PbGe8C [No. 160] by MACE-MPA-0 (machine-learned potential) → volume 23 Å³ per atom
MgPdGa [No. 107] by PET-OMat-S (machine-learned potential) → volume 16 Å³ per atom
HfZrGe2O8 [No. 111] by MACE-MPA-0 (machine-learned potential) → volume 11 Å³ per atom
Au6Sn5 [No. 15] by PET-OMat-S (machine-learned potential) → volume 23 Å³ per atom
PuIn [No. 123] by SevenNet-0 (machine-learned potential) → volume 26 Å³ per atom
FeCoNi3 [No. 160], at 16 GPa by PET-OMat-S (machine-learned potential) → volume 10 Å³ per atom
Li2TlICl2 [No. 121] by PET-MAD-S 1.6 (machine-learned potential) → volume 27 Å³ per atom
Pb4SnS3Se2 [I4/mmm], +1.2% biaxial strain in the (110) plane by DFT (r2SCAN) → volume 28 Å³ per atom